| formula | space group | system | theory | remark | substitution energy E_sub [eV] |
|---|---|---|---|---|---|
| alpha-NiMoO4 | C2/m | Na substituting for Mo (site 2 of 2), 1 in 4 | PBEsol | - | 7.31 |
| BeHg6Te7 | R3 | substitutional Cd on the Hg site (Cd_Hg) (site 1 of 2), 1 in every 12 substituted | HSE06 | doubtful: it includes the strain energy of another functional's geometry | -0.61 |
| β-LaYbS3 | - | substitutional Ba on the La site (Ba_La), 1 in every 6 substituted | r²SCAN+D3(BJ)-ATM | - | 2.39 |
| Cd4HgO5 | C2/m | substitutional N on the O site (N_O) (next to 6 Cd), 1 in every 15 substituted | PBEsol | - | 4.33 |
| Sn2Ge3 | C2/m | substitutional Si on the Ge site (Si_Ge) (site 2 of 3), 1 in every 18 substituted | PET-OMat-S (machine-learned potential) | - | 0.24 |
| Ba2ZrTiO6 | P4mm | Bi substituting for Zr, 1 in 4 | HSE06 | doubtful: it includes the strain energy of another functional's geometry | 9.22 |
| ZrTiMoCu | F-43m | substitutional Cr on the Ti site (Cr_Ti), 1 in every 8 substituted | BEEF-vdW | doubtful: it includes the strain energy of another functional's geometry | 1.19 |
| CuHg2GaTe4 | I-42m | substitutional P on the Te site (P_Te), 1 in every 16 substituted | HSE06 | - | 1.21 |